SnO$_{2}$:Bi (P42/mnm, 4.17% of the Sn sublattice, [Bi] = 1.1×10²¹ cm⁻³), periodic dopants in the neutral charge state, lattice vectors of the r2SCAN-relaxed undoped host, spin-orbit effects omitted; DFT (r2SCAN) (remark: not checked against measurements; its carriers are neither clearly free nor bound); calculated mean energy of the majority-spin Bi s level in the gap (above the valence band edge) 1.42 eV; calculated bottom of the majority-spin Bi s level in the gap (above the valence band edge) 1.21 eV; calculated top of the majority-spin Bi s level in the gap (above the valence band edge) 1.51 eV; filling of the majority-spin Bi s level in the gap 93 %; share on Bi of the majority-spin Bi s level in the gap 30 %